First-principles data

OFR2 run on TiNb2Cu in P4mm, neutral H interstitial, 32-atom cell, from the pure elements (remark: doubtful: it includes the strain energy of another functional's geometry) finished: E_f = -0.48 eV
r2SCAN meta-GGA run on Ir3Rh5Co8 in P3m1, Cu substituting for Co (site 8 of 8), 4.17% Cu finished: DOS within ~0.4 eV of EF = 0.959 states/eV per atom, spin polarization near the Fermi level = -28.34 %, total spin magnetic moment of the cell = 50.29 μB, maximum local spin moment = 2.130 μB
GGA-PBEsol run on hexagonal Mo2HfN3 in P6_322, (10-10) surface plane, 8.7 Å thin film finished: calculated bandgap energy = 0.00 eV
GGA-PBEsol run on SnZrMg, slab model of the (001) surface, film thickness ~8 Å, plane indexed on the ordered lattice, Pb replacing the outermost Sn atoms finished: mean nearest-neighbour distance = 2.901 angstrom, thickness excluding van der Waals radii = 5.577 angstrom, separation between a replacement atom and the closest atom in the rest of the thin film = 2.904 angstrom
PET-OMat-S (machine-learned potential) run on Fe6CoPt in P4/mmm finished: average volume per atom = 12.3 Å³/atom
r2SCAN meta-GGA run on Zn2Ca2Sr, slab model of the (100) surface, film thickness ~9 Å, plane indexed on the ordered lattice, Li replacing the outermost Ca atoms finished: vacuum work function = 2.67 eV
r2SCAN meta-GGA run on tetragonal AgAuMn in I4mm, (100) surface plane, 8.3 Å thin film finished: DOS within ~0.2 eV of EF = 0.421 states/eV per atom, spin polarization near the Fermi level = -34.62 %, maximum local spin moment = 4.333 μB
r2SCAN meta-GGA run on YAu4 in C2/m finished: minimum interatomic distance = 2.975 angstrom
PBEsol+SOC run on rhombohedral TaFeMn2O6 in R3 finished: maximum local spin moment = 4.346 μB, magnitude of the largest atomic orbital magnetic moment = 0.032 μB
HSE06 hybrid DFT run on triclinic Ga2PSb in P1, neutral V_Ga (site 3 of 4), relative to the pure elements, supercell of 32 atoms (remark: doubtful: it includes the strain energy of another functional's geometry) finished: E_f = 2.94 eV
HSE06 hybrid DFT run on hexagonal MoW3Se4Te4 in P-6m2, Ta_Mo, site fraction 1/4 finished: calculated energy of the lowest unoccupied state relative to the highest occupied state = 0.000 eV
HSE06 hybrid DFT run on rhombohedral MoTa4 in R-3m, (10-11) surface plane, 11.5 Å thin film (remark: doubtful: it includes the strain energy of another functional's geometry) finished: surface energy γ = 3.07 J m-2
r2SCAN meta-GGA run on monoclinic TiMn2Se4 in Cm, (010) surface plane, 5.2 Å thin film finished: net magnetic moment μ = 1.43 Bohr magnetons per atom
r2SCAN meta-GGA run on RbHS in R3m, Ra substituting for Rb, 1 in 12 finished: calculated largest gap near EF = 3.558 eV, calculated energy of the lowest unoccupied state relative to the highest occupied state = 0.000 eV
OFR2 run on tetragonal NaK2SbO4 in I-4, (100) surface plane, 15.3 Å thin film finished: CBM depth below vacuum = 3.33 eV
r²SCAN+D3(BJ) run on monoclinic CuPdBr6 in C2/m finished: formation energy from the elements = -0.50 eV atom⁻¹
r2SCAN meta-GGA run on tetragonal Sn2AuLi2 in I4_1/amd, (001) surface plane, 9.8 Å thin film finished: calculated bandgap energy = 0.00 eV
GGA-PBEsol run on orthorhombic MgP2 in Pna2_1 finished: harmonic average of the effective mass of holes over crystal directions = 0.789 m_e, Hill-averaged shear modulus GH = 21.46 GPa, aggregate Young's modulus Y (VRH) = 57.14 GPa, νH = 0.331, polycrystalline longitudinal sound velocity = 6.387 km s⁻¹, shear sound speed (polycrystalline) = 3.207 km s⁻¹
HSE06 hybrid DFT run on Ga5P3Sb2 in Imm2, (010) surface, 10.1 Å film finished: VBM depth below vacuum = 5.05 eV
r²SCAN0 run on Ba4SrAu2O8 in I4/mmm finished: calculated largest gap near EF = 3.743 eV, calculated energy of the lowest unoccupied state relative to the highest occupied state = 3.743 eV
r²SCAN+SOC run on monoclinic AgMg2Ca3 in C2/m, neutral V_Mg (next to 2 Ag, 8 Ca and 4 Mg), relative to the pure elements, supercell of 36 atoms (remark: doubtful: it includes the strain energy of another functional's geometry) finished: E_f = 0.68 eV
GGA-PBEsol run on C15 Co2Ta in Fd-3m, W_Co, site fraction 1/16 finished: ΔE_sub = 0.67 eV
r2SCAN meta-GGA run on monoclinic calcium tungstate in C2/c, Hf_Ca, site fraction 1/4 (remark: doubtful: the run may have ended in a false, metastable or unconverged electronic or spin state) finished: ΔE_sub = 2.10 eV
PBEsol+DMFT run on tetragonal vanadium digermanide in I4/mmm, (100) surface plane, 4.9 Å thin film finished: largest lasting magnetic moment of any d shell in the paramagnetic regime = 0.542 μB, highest instantaneous on-site magnetic moment of the d electrons = 1.981 μB, quasiparticle mass enhancement = 1.415